First-principles data

| compound | symmetry | case | theory | remark | surface energy [J/m2] |
|---|---|---|---|---|---|
| BaZn(CO3)F2 | P63/m | (10-10) surface, ending in half a plane of Ba over O | r2SCAN | - | 0.77 |
| CaPd2Si2 | I4/mmm | (103) surface plane, Pd termination above Si | r2SCAN | - | 1.09 |
| LiYCu2P2 | P-3m1 | (01-11) surface plane, half a plane of Li termination above Cu | r2SCAN | - | 0.87 |
| Ca4IrGa | C2/c | (11-1) surface plane, Ca termination above Ca and Ir | r2SCAN | - | 0.72 |
| KCr5S8 | C2/m | (010) surface, ending in KCr5S8 over KCr5S8 | r2SCAN | - | 1.03 |
| chromium tetrafluoride | C2/c | (100) surface plane, F termination above F and CrF | r2SCAN+U+rVV10 | - | 0.16 |
| La4Cu6MnS10 | P-1 | (01-1) surface, ending in Cu over S | r2SCAN | - | 0.53 |
| SrRhF6 | P-1 | (10-1) surface plane, F termination above F, F and SrRh | r2SCAN | - | 0.25 |
| SrIr | Cmcm | (110) surface, ending in Sr over Ir | r2SCAN | - | 0.88 |
| Ba(BF4)3 | P63/m | (10-10) surface plane, half a plane of F termination above half a plane of F and B | r2SCAN | The work function lies outside the usual range, so it may be wrong | 0.07 |
| BaHgSn | P63/mmc | (0001) surface, ending in half a plane of Ba over HgSn | r2SCAN | - | 0.66 |
| LaRh2B2C | I4/mmm | (101) surface plane, half a plane of La termination above Rh | r2SCAN | - | 1.88 |